formula; symmetry; case; method; remark; result
double perovskite LiBa2ReO6; -; (111) slab; r2SCAN+rVV10; about 1.1 eV more on a face of like energy; "electron affinity at the semilocal level 2.57 eV; depth of the valence band maximum below the vacuum level in semilocal DFT 4.86 eV"
Ti5Sb3; P63/mcm, #193; -; r2SCAN; -; ΔHf -0.5 eV/atom
BaMg8Al4; I4/mmm, #139; N_i defect; r2SCAN; -; "binding energy of a single interstitial N atom 1.50 eV; volume occupied by a single inserted N atom 0.7 Å³; difference in total cell magnetic moment (with minus without one interstitial N atom) 0.00 μB"
RuGe4; I4/mcm, #140; -; r2SCAN; -; ΔHf 0.1 eV/atom
half-Heusler MgPdSb; -; -; r2SCAN+rVV10; -; "density ρ 6.80 g cm⁻³; formation energy with respect to competing phases -49 meV atom⁻¹; cohesive energy (E_coh) 3.67 eV/atom; DOS at the Fermi level 0.40 per eV per atom"
Sc8C3N; R-3m, #166; (10-17) slab; r2SCAN+rVV10; -; surface energy γ 1.9 J/m²
PbSnTe2; R-3m, #166; (10-14) slab; band alignment in G0W0 (on r2SCAN's bands); about 0.5 eV less on a face of like energy; "E_vac − E_VBM at the G0W0 level 4.92 eV; G0W0 electron affinity of the most stable surface 4.23 eV"
Ag2MgSiSe4; I-42m; -; r2SCAN; -; computed VBM–CBM gap 1.2 eV